[GGA-PBEsol] AsGaTe2 (space group R-3m, no. 166) (remark: without LO-TO splitting): highest-frequency Γ mode without LO–TO splitting = 156 1/cm